Simulation summary

H at a vacancy of Cu near Cu on Al's site in AlCu (C2/m, #12) (replacing one 4i Al atom whose nearest neighbor is Cu at 2.43 Å, cell with β = 125°) was studied in DFT-r2SCAN (remark: not checked against measurements), where its defect formation energy relative to the lowest-energy H site at the Cu-rich limit where a native defect becomes spontaneous equals 0.54 eV, its defect formation energy relative to the lowest-energy H site at the Al-rich limit where a native defect becomes spontaneous equals 1.20 eV and its E_f − E_f,min for H sites at mid-range chemical potentials equals 0.77 eV.